Simulation summary

According to HSE03, Ti3Pd5 [P4/mmm] has a volume of 15.3 Å³ per atom.